Nb Σ3(112) with two C; VASP (PBEsol); solute segregation energy: -0.412 eV per solute; embrittling potency of the solute: -0.530 eV per solute
Co Σ5(210) with B and Zr; our DFT code (PBE); solute segregation energy: -1.56 eV per solute; embrittling potency of the solute: -0.347 eV per solute; grain boundary excess length: 0.984 Å